DFT results

A neutral potassium-on-sodium antisite defect in tetragonal KLi2NaS2 (P4mm) (24-atom cell) was studied in TASK, where its calculated widest gap near the Fermi level equals 5.480 eV and its calculated gap between filled and empty levels equals 5.480 eV.

The (110) surface of tetragonal NbRu3TaTi (P4mm) (6.5 Å film) was studied in DFT-PBEsol, where its work function equals 4.61 eV.

Within hybrid DFT (HSE06), monoclinic AuPd5 (C2/m) is found to have a density of states within about 0.4 eV of the Fermi level of 1.155 states/eV per atom.

hexagonal InPd6Sb (P-6m2) was studied in hybrid DFT (HSE06), where its volume equals 16.0 Å³/atom.

Within hybrid DFT (HSE06), the (110) surface of orthorhombic Cr2GaSe8V2 (Imm2) (10.1 Å film) is found to have a largest spin moment on one atom of 3.099 μB.

Within SevenNet-l3i5+D3(BJ) (machine-learned potential), monoclinic Al2Ga2InN6Y (C2) is found to have a transverse speed of sound in a polycrystal of 3.327 km/s and an elastic Debye temperature of 475.3 K.

A thallium-on-indium substitution in monoclinic F4InSc (C2/c) (1 in 6) was studied in hybrid DFT (HSE06), where its calculated widest gap near the Fermi level equals 3.900 eV and its calculated gap between filled and empty levels equals 3.900 eV.

Within DFT (r2SCAN), neutral interstitial hafnium in hexagonal Hf5Pt3 (P6_3/mcm) (32-atom cell) is found to have a density of states within about 0.4 eV of the Fermi level of 0.826 states/eV per atom.

Within DFT (r2SCAN), the (311) surface of Ag (Fm-3m) (4.9 Å film) is found to have a work function of 4.15 eV. Measurements on Ag (Fm-3m) find a work function of 4.26 eV (flagged relatively uncertain, photoemission).

Within TASK, monoclinic S3SeSiSn2 (Cm) is found to have a calculated band gap of 1.75 eV.

Within PET-OMat-S (machine-learned potential), SrCuInSe3 (Cmcm) is found to have an elastic Debye temperature of 153.9 K.

Within DFT-PBEsol, the (110) surface of tetragonal Fe2InTi (P4/mmm) (6.4 Å film) (remark: doubtful) is found to have a mean distance to the nearest neighbour of 2.514 Å, a distance between the film's outermost nuclei of 4.967 Å and a shortest distance between two atoms of 2.405 Å.

Be substituting for Co in Co2ZrSi2 (I4/mmm) (1 in 10) was studied in r²SCAN+rVV10, where its substitution energy equals 0.89 eV.

The (010) surface of orthorhombic Au3Sb2 (Ibam) (22.7 Å film) was studied in SCAN+rVV10, where its work function equals 4.82 eV.

monoclinic S3Se4TeTi2Zr2 (Pm) was studied in rev-vdW-DF2, where its energy of formation equals -1.31 eV/atom.

Within DFT (r2SCAN), a neutral Mn vacancy in a sheet of MnS2 (36-atom cell) is found to have a work function of 6.17 eV.